- trigonal Bi5 Ge1 Pt3 (space group P31m, #157): r²SCAN+rVV10 net magnetic moment μ 0.00 μB per atom